Computed values

C49 hafnium disilicide (space group No. 63) by LDA => DOS near E_F (about ±0.2 eV) 0.226 states/eV per atom